We ran TASK on r2SCAN geometries on ZnO:Pb (P63mc, [Pb] = 2.6×10²¹ cm⁻³, 6.25% of Zn sites) (non-SOC calculation, ordered array of neutral impurities, host at its undoped r2SCAN lattice constants) (remark: not checked against measurements) and found that its shift caused by doping in the lowest of the levels split from the top of the valence band is -0.507 eV, its spectral weight carried by the lowest component of the split valence band maximum is 8 %, its Ev(doped) − Ev(undoped) for the second-lowest sublevel of the split edge is 0.085 eV and its share of the valence-band-edge spectral weight in the second-lowest split level is 77 %.